Calculated properties

cubic BaFeO3, under uniaxial strain of -2.4% in the [111] direction by r2SCAN+SOC -> computed electronic band gap 0.00 eV